crystal	symmetry	system	method	remark	result
α-quartz SiO2	P3221	Al on Si's site next to Hf on Si's site, charge 0, C1 symmetry	r²SCAN	-	mean distance from Al to 4 O neighbours (for the defect's Al) 1.734 Å; net spin moment 1 μB
Ge self-diffusion in bulk diamond-cubic Ge	-	charge state q = 0	r²SCAN	not checked against measurements	activation energy including any defect formation 3.21 eV
O vacancy near the interface of m-HfO₂(001) on a-SiO₂	-	0.8 Å into the monoclinic HfO2 from interface 2, total charge 0, reaction: among the atoms of the O vacancy + H2, a step that forms Hf-H	HISS	one path at one site in one model; a more direct path may be much lower; a doubtful saddle; no saddle lies above both ends; not checked against measurements	reverse barrier 1.73 eV
bare, distorted (100) surface of cubic TaN	-	Zr atom (bonded to 4 N, and to N of the surface) of intact adsorbed Zr(NEtMe)4, surface coverage 0.65 nm⁻²	RPBE ΔSCF on r2SCAN+rVV10 geometries	its lab check passed, but had no case like this; the thin slab distorts; the surface is metastable, as it has a lower form; the slab is probably too thin, so it may be 0.4 eV off; its calibration, in a metal, may not carry over; less sure for a transition metal in a compound	core-level Zr 3d5/2 binding energy (from the Fermi level, calibrated to one measured line) 180.39 eV
vacancy-compensated Ca-doped Hf₀.₅Zr₀.₅O₂ in the antipolar Pbca structure, 6.25% Ca on cation sites, 3.12% V_O on O sites	-	epitaxially strained to the (001) plane of the polar phase at +2% biaxial strain, in its own lowest-energy orientation, single Hf₁₅Zr₁₅Ca₂O₆₂ SQS	r2SCAN+rVV10	-	effective coordination number of Ca 5.9; mean bond length of Ca 2.332 Å; effective coordination number of Hf 6.6; mean bond length of Hf 2.133 Å; effective coordination number of Zr 6.6; mean bond length of Zr 2.155 Å
first transition state in the aqueous cleavage of the Si-O bond of Si(OH)F2-OH by F⁻ with NH4⁺	-	3 further explicit waters, etchant at 1 mol/L, its parts already together, associative path; at this point: Si-F forms	B3LYP-D4/C-PCM	-	Si-O distance (bond to the leaving group) 1.607 Å; magnitude of the imaginary frequency 111 cm-1; Si-F distance (forming bond) 2.433 Å; angle between the forming bond and the bond to the leaving group 86 degrees
hydroxylated (0001) surface of hexagonal La₂O₃ with 10.0 OH groups per nm²	-	surface O atom (bonded to H and 2 La; donating an H bond to O; 0.1 Å above the adsorbate-free surface's top heavy atom) beside the adsorbed product of the step O-Zr(NEtMe)3* + H2O → O-Zr(NEtMe)2(OH)* + HNEtMe (earlier: Zr(NEtMe)4 binds at O-H and loses NEtMe as HNEtMe), surface coverage 0.83 nm⁻²	r2SCAN on r2SCAN+rVV10 geometries	one of several forms of this termination; the surface is metastable, as it has a lower form; the product may have lower forms	Bader charge of O (ground state) -1.37 e
Al₂O₃/Al₀.₂₅Ga₀.₇₅N(0001)	-	O atom (bonded to 2 Al at 1.70 to 1.72 Å with an angle of 119°; 2.4 Å from the defect's centre; 5.2 Å into the amorphous Al2O3 from the interface at the Ga face (0001) of Al0.25Ga0.75N) at interstitial H (charge -1; 3.4 Å into the amorphous Al2O3 from the interface at the Ga face (0001) of Al0.25Ga0.75N) in a stack	HSE06 ΔSCF	atoms' shifts narrowly missed their lab check; one small model of the interface; the glass has partly ordered	core-level O 1s binding-energy shift (relative to the same atom without the defect) -0.35 eV
SiO₂ film on the Si(110) substrate	-	O atom (bonded to 1 Si at 1.61 Å and 1 As at 1.77 Å with an angle of 150°; bonded to the added As; 1.9 Å into the amorphous SiO2 from the interface) at a Si dangling bond (backed by two O and one Si) with As in place of the Si (charge 0; 1.5 Å into the amorphous SiO2 from the interface) in a stack	HSE06 ΔSCF	atoms' shifts narrowly missed their lab check; one small model of the interface	core-level O 1s binding-energy shift (relative to the same atom without the defect) -0.57 eV
amorphous indium-gallium oxide (1:5 In:Ga)	-	O atom (bonded to 1 In and 2 Ga; 3.12 Å from the defect) (the lower in coupling of 2 such) at interstitial H (charge -1; as a hydroxyl; nearest metals Ga at 2.4 Å, In at 2.6 Å, Ga at 2.7 Å, Ga at 2.9 Å and Ga at 2.9 Å)	r²SCAN	such values missed their lab check; a learned potential made the glass; metals trap two of the electrons, and in HSE06 such forms are almost never as stable as charge +1	quadrupole coupling C_Q of ¹⁷O 2.94 MHz; field-gradient asymmetry η 0.56
initially bare diamond(100), with symmetric dimers (2×1), after adsorbing 1.0 HF per nm²	-	periodic surface cell, 1.01 nm² in area	r2SCAN+rVV10	from a provisional projection; r2SCAN+rVV10's magnetism here may be an artefact	mean ICOHP of the intact back bonds to C before the modification (surface C bonded to 1 F of the added atoms) -12.84 eV; mean ICOHP of the intact back bonds to C after the modification (surface C bonded to 1 F of the added atoms) -10.42 eV
amorphous indium-gallium oxide (1:1 In:Ga)	-	Ga atom (bonded to 4 O; 2.62 Å from the defect) at interstitial H (charge -1; as a hydroxyl; nearest metals Ga at 2.3 Å, Ga at 2.5 Å, In at 2.6 Å, Ga at 2.6 Å and In at 2.9 Å)	LAK on r2SCAN geometries	such values missed their lab check; a learned potential made the glass; metals trap two of the electrons, and in HSE06 such forms are almost never as stable as charge +1; includes a lasting rearrangement of the glass	quadrupole coupling C_Q of ⁷¹Ga -15.3 MHz
a Ga vacancy near the interface of SiO2 on GaN(1-100)	-	6.2 Å into the GaN from interface 2, at a site bonded to 4 N, Fermi level at the VBM of GaN, against α-Ga	r²SCAN	one site in one model; not checked against measurements	formation energy (charge 0) 7.43 eV; formation energy (charge -1) 8.40 eV; formation energy (charge -2) 9.86 eV; formation energy (charge -3) 11.79 eV
bare Mo(110) slab	-	surface Mo atom (bonded to 10 Mo, and to 2 C of the adsorbate; 0.1 Å above the adsorbate-free surface's top heavy atom; one of 2 alike) beside intact adsorbed Ru(EtCp)2, surface coverage 0.89 nm⁻²	PBEsol ΔSCF on r2SCAN+rVV10 geometries	its lab check passed, but had no case like this; partly dissociated, with a bond stretched by over 18%	core-level Mo 3d5/2 binding energy (from the Fermi level, calibrated to one measured line) 227.69 eV; core-level Mo 3d5/2 binding-energy shift (relative to the substrate's own line) -0.21 eV
elementary step Co(CH₂CHCH₂)(CO)₃* → Co(CH₂CHCH₂)(CO)₂* + CO* on CoSi₂(110) with mixed Co/Si termination	-	-	harmonic transition-state theory on optB88-vdW//rev-vdW-DF2	the same calculation in rev-vdW-DF2 missed its lab check on barriers; an adsorbed state has a lower form, perhaps behind a barrier; DFT didn't follow the whole path	log10 of the forward rate constant in s⁻¹ (200 °C) 10.1; log10 of the forward rate constant in s⁻¹ (300 °C) 10.4; log10 of the forward rate constant in s⁻¹ (400 °C) 10.6
cleavage of the Si-C bond of SiF₃-C₆H₅ by water in aqueous solution, with SiF₃-C₆H₅ as a cluster model of a low-k film as made or after a plasma	-	associative reaction in pure water with 3 more waters included explicitly	ωB97M-V/C-PCM//B3LYP-D4	this method missed its lab check	Gibbs energy barrier at 25 °C (largest rise from the reactants or any minimum reached first) 128.1 kJ/mol; log10 of the Eyring rate per bond in s⁻¹ (25 °C, in pure water) -9.7